Cs3Hg2Cl2F5 [I4/mmm] by r²SCAN with spin–orbit coupling → VB spin splitting 0.00 meV, valence-band spin-splitting constant 0.00 eV Å, spin-splitting energy ΔE (CB) 0.00 meV, CB spin-splitting coefficient α 0.00 eV Å
Pt6CuAl5 intermetallic [Immm] by DFT-r2SCAN → closest Pt–Al contact distance 2.58 angstrom, closest Cu–Al contact distance 2.71 angstrom
Ba2Ni2ClF7 [P2_1/m] by r²SCAN+U → average electron effective mass 16.00 m_e
La3Au2In9 intermetallic [Immm] by DFT-r2SCAN → lanthanum 5d density of states at the Fermi energy per eV per lanthanum atom 0.63, lanthanum 4f density of states at the Fermi energy per eV per lanthanum atom 0.090, gold 5d density of states at the Fermi energy per eV per gold atom 0.073, indium 5s density of states at the Fermi energy per eV per indium atom 0.057, indium 5p density of states at the Fermi energy per eV per indium atom 0.18
Co3Rh2Ga8 [Cmmm] by DFT-r2SCAN → electric field gradient (EFG) Vzz at rhodium nuclei -4.04 ×10²¹ V/m², EFG asymmetry (Rh) 0.09
Ir2AuZn4 intermetallic [Cmmm] by DFT-r2SCAN → elastic shear modulus 64.3 GPa, Young's modulus 171 GPa, lateral contraction ratio ν 0.33, density 13 g/cm^3, bulk modulus 167 GPa, A^U 0.93
ordered Na2.5Li0.5NiCO7P [Pm] by r²SCAN+U → E_form -2.12 eV atom⁻¹
Cr2S3 (chromium(III) sulfide) [P-1] by DFT-r2SCAN → chromium 3d occupation number per atom 4.7, centroid of the occupied Cr 3d PDOS (E_VBM = 0) -2.30 eV, sulfur 3p occupation number per atom 4.6, centroid of the occupied S 3p PDOS (E_VBM = 0) -3.13 eV
manganese scandium sulfide Mn2ScS4 [P4_1] by DFT-r2SCAN → convex hull distance ΔE_hull 36 meV per atom, E_coh 4.59 eV atom⁻¹, density 3.35 g/cm^3
lead gallium neptunium chloride PbGa2NpCl8 [P2/m] by r²SCAN+rVV10 → valence-band hole effective mass at an angle of 3° to c 3.0 m_e, effective hole mass along a direction tilted 3° from the normal to the b–c plane 8.5 m_e, b-axis hole mass mh,b 13 m_e
RuPt intermetallic [R-3m] by DFT-r2SCAN → optical dielectric constant (real part, 633 nm) -36, dielectric loss factor ε″ at 633 nm wavelength 36
NiIr2Se4 [Fd-3m] by DFT-r2SCAN → E_form -0.34 eV atom⁻¹
nickel vanadium sulfide Ni2VS4 [Imma] by DFT-r2SCAN → resistivity–mean free path product along the worst axis 64.1 ×10⁻¹⁶ Ω m², degree of spin polarization of the current 8 %
lead magnesium cobalt fluoride PbMgCo2F8 [P2/m] by r²SCAN+U → net magnetic moment μ 0.00 μB per atom
Pd8Ge2Se [C2/m] by DFT-r2SCAN → imaginary part of the interband dielectric function at 3 eV 12, imaginary part of the interband dielectric function at 5 eV 6.2
lead palladium fluoride PbPdF4 [I4/mcm] by DFT-r2SCAN → lead 6s occupation number per atom 1.9, centroid of the occupied Pb 6s PDOS (E_VBM = 0) -5.64 eV, lead 6p occupation number per atom 0.6, centroid of the occupied Pb 6p PDOS (E_VBM = 0) -4.98 eV, palladium 4d occupation number per atom 8.4, centroid of the occupied Pd 4d PDOS (E_VBM = 0) -1.28 eV